crystal  system  functional  remark  result
a-InGaZnO₄ (low density, 4.75 g/cc)  O atom (bonded to 2 In and 1 Zn; 3.26 Å from the defect) at an O vacancy (charge 0; the missing O was bonded to 3 In; nearest metals In at 1.9 Å, In at 2.1 Å, In at 2.4 Å, Ga at 3.3 Å and Ga at 3.6 Å)  LAK on r²SCAN geometries  such values missed their lab check; a learned potential made the glass  C_Q (e²qQ/h) of ¹⁷O 5.07 MHz
amorphous HfO₂ surface bearing 6.7 OH groups per nm²  (cyclopentadienyl)tris(dimethylamido)hafnium adsorbed on a full inhibitor layer of butyltrihydroxysilane (bound by Si(nBu)(OH)3 + OH* → SiC4H11O3* + H2O; 4.2 per nm²), less one molecule per cell,, 1.19 nm² periodic slab, gas held at 10 Pa  transition-state theory on rev-vdW-DF2//r²SCAN+rVV10  not checked against measurements; one patch of a glass that a learned potential made; the reference layer relaxed to a lower form; with estimated vibrations  log10 of the equilibrium fractional coverage by the intact molecule at 250 °C, ignoring reactions -8.6
AlMe2(OiPr) adsorbed on α-cristobalite SiO2(101) with 4.9 Si-CH3 per nm²  associative (non-dissociative) adsorption at 0.61 nm⁻²  ωB97M-V//r²SCAN+rVV10  not checked against measurements; counts from the monomer, though the vapour can be largely dimers  binding energy to the surface (negative if bound) -0.55 eV
reaction Ru(acac)2(CO)2* → Ru(CH3C(O)CHC(CH2)O)(acac)(CO)2* + H* on Ru(0001) precovered with 5.0 H per nm²  1.59 nm² cell, acac: acetylacetonate  rev-vdW-DF2  the search may have missed a lower arrangement of the layer  breaking C-H bond distance at the TS 1.40 Å; magnitude of the imaginary vibrational wavenumber at the saddle point, slab kept rigid 704 cm-1; net adsorbate charge at the transition state from Bader analysis -0.97 e; ZPVE correction to the forward barrier height -0.13 eV